First-principles data

## the gas-phase ligand exchange HfF4 + SiH3N(CH3)2 → Hf(N(CH3)2)F3 + SiH3F
ωB97X-D3(BJ) results
Hf-N distance (new bond in the first product): 2.00 Å
Hf-N Mayer bond order (new bond in the first product): 1.08
Hirshfeld charge on the Hf in the first product: 0.93 e
Si-F distance (new bond in the second product): 1.61 Å
Si-F Mayer bond order (new bond in the second product): 1.06
Hirshfeld charge on the Si in the second product: 0.43 e

## gas-phase reaction HF + cyclo[OSiH2OSiH2] → HOSiH2OSiH2F, second reactant: a molecular model of a siloxane ring of two Si; surface modeled: silica
ωB97X-D3(BJ) results
Hirshfeld charge on the Si at the reaction site in the product: 0.50 e

## bare W(110), reaction HfCl4 → HfCl3* + Cl* at a full inhibitor layer of N,N-dimethylaniline (bound by PhNMe2 → C8H10N* + ½ H2; 2.0 per nm²), less one molecule per cell,, 1.48 nm² cell
optB88-vdW//r²SCAN+rVV10 results
remark: not checked against measurements; from a constrained structure, not a true saddle
transition-state energy (relative to the separated reactants): -2.93 eV
activation barrier (from the adsorbed state): 0.30 eV
shift of the transition-state energy by the inhibitor (inhibited less uninhibited surface, each at its best site): -0.48 eV

## HCOOH adsorbed on the Ru(0001) surface
rev-vdW-DF2 results
remark: this method missed its lab check
adsorption energy (negative if bound): -0.84 eV
formation energy (against H2O(g), CH4(g) and H2(g)): 1.13 eV

## substitutional Cl at the O site in a-InGaZnO with In:Ga:Zn = 5:1:6
DD-PBE0 results
remark: a learned potential made the glass; not checked against measurements
standard deviation over sites of the reaction energy of filling the O vacancy (from ½Cl2, charge 0 when empty and +1 when filled, Fermi level at the conduction band minimum): 0.53 eV
standard deviation over sites of the reaction energy of filling the O vacancy (from ½Cl2, charge +2 when empty and +1 when filled, Fermi level at the conduction band minimum): 0.28 eV

## reaction of adsorbed Al(N(CH3)2)2 with adsorbed ScCl3 to give adsorbed Al(N(CH3)2)2Cl and ScCl2 on the Al/Sc-terminated (111) surface of Al3Sc
harmonic transition-state theory on optB88-vdW//rev-vdW-DF2 results
remark: the same calculation in rev-vdW-DF2 missed its lab check on barriers
log10 of the forward rate constant in s⁻¹ (200 °C, per site at unit coverages): 2.4
log10 of the forward rate constant in s⁻¹ (300 °C, per site at unit coverages): 4.1
log10 of the forward rate constant in s⁻¹ (400 °C, per site at unit coverages): 5.3
log10 of the backward rate constant in s⁻¹ (300 °C, per site at unit coverages): 10.9

## a Ge dangling bond (backed by two Ge and one O) near the interface of GeO2 on Ge(001), 0.9 Å into the Ge from interface 1, total charge +1, reaction: Ge-H → bare Ge + H in a nearby bond
DFT-r2SCAN results
remark: one path at one site in one model; a carrier stays in the bands, so the reacting atoms have another charge; not checked against measurements
reaction energy (final less initial state): 1.24 eV

## Si3N4 (P63/m), β-Si3N4-type structure, in uniaxial strain normal to (10-10), lateral lattice held
DFT-r2SCAN results
strain energy (at 18% tensile strain): 388.3 meV/atom
strain energy (at 19.5% tensile strain): 443.9 meV/atom
strain energy (at 20.2% tensile strain): 471.3 meV/atom
strain energy (at 21% tensile strain): 488.9 meV/atom
strain energy (at 21.8% tensile strain): 503.0 meV/atom
strain energy (at 22.5% tensile strain): 514.4 meV/atom

## V_O near the a-HfO2/a-InGaZnO4 interface, 6.7 Å into the amorphous InGaZnO4 from interface 2, total charge 0, reaction: the O vacancy + H2 → 2 H on its cations
DFT-HSE06 results
remark: one path at one site in one model; may include a change elsewhere in the stack; the reactants have a lower arrangement; the products have a lower arrangement; not checked against measurements
reaction energy (final less initial state): -0.27 eV

## the aqueous reaction CH3C(O)OOH + SiF3(SnH3) → CH3COOH + SiF3(OSnH3), undissociated molecules at 1 mol/L in pure water, no explicit solvent
PBE0-D3(BJ)/SMD//B3LYP-D4 results
remark: checked against only a few measurements
Gibbs energy of reaction at 25 °C: -455.5 kJ/mol

## gas-phase reaction Zr(NMe2)4 + HF → ZrF(NMe2)3 + HNMe2
transition-state theory on PBE0-D3(BJ) results
remark: not checked against measurements; the reactants first form a complex; the barrier from the reactants' complex may be much higher
log10 of the rate per molecule in s⁻¹ under 100 Pa of the co-reactant (400 °C): 6.4

## H-terminated Si(111) (one H per top Si atom) with 3.5 HCl per nm² adsorbed, reaction HCl(g) → HCl(surface, split or whole), surface area of 1.15 nm² per cell
RPA@PBEsol//r²SCAN+rVV10 results
remark: r2SCAN+rVV10 missed its lab check on metals; a rebuilt layer, which a real surface needn't reach
mean reaction energy (from zero up to this coverage): -0.56 eV

## hydroxylated anatase TiO2(001) with a terminal OH coverage of 4.7 per nm², in which 3.1 OH per nm² have been replaced by F, surface area of 1.28 nm² per cell
r²SCAN+rVV10 results
remark: a rebuilt layer, which a real surface needn't reach
shift of the vacuum level from the unmodified surface (against the potential deep in the slab): 0.67 eV

## isolated neutral He–Sr atom pair, lowest-lying electronic state obtained
scalar-relativistic r²SCAN results
highest occupied orbital energy (0.3 Å apart): -3.90 eV
highest occupied orbital energy (0.35 Å apart): -3.57 eV
highest occupied orbital energy (0.4 Å apart): -3.13 eV
highest occupied orbital energy (0.45 Å apart): -2.80 eV
highest occupied orbital energy (0.5 Å apart): -2.60 eV
highest occupied orbital energy (0.6 Å apart): -3.69 eV

## a-InGaZnO4 (cooling rate 270 K/ps), O atom (bonded to 1 In, 1 Ga and 1 Zn; 3.13 Å from the defect) at an O vacancy (charge +2; the missing O was bonded to 2 In and 2 Zn; nearest metals Zn at 1.6 Å, Zn at 1.9 Å, In at 2.5 Å, In at 2.6 Å and Ga at 3.0 Å)
DFT-r2SCAN results
remark: such values missed their lab check; a learned potential made the glass; includes a lasting rearrangement of the glass
quadrupole coupling C_Q of ¹⁷O: 5.72 MHz
field-gradient asymmetry η: 0.21

## MoSi2 (I4/mmm), slip by [100] on (011), between atomic planes 0.98 Å apart
DFT-r2SCAN results
slip vector length: 3.202 Å